Calculated properties

Within optB88-vdW//r2SCAN+rVV10, the reaction TaCl5 → TaCl4* + Cl* at a full inhibitor layer of butanethiol (bound by BuSH → C4H9S* + ½ H2; 6.1 per nm²) on clean W(110) (1.48 nm² supercell) (remark: not checked against measurements; a higher saddle may lie on the way; an unconfirmed saddle; the inhibitors move aside, over an unknown barrier) is found to have a transition-state energy (relative to the separated reactants) of 2.52 eV and an activation barrier (from the adsorbed state) of 3.31 eV.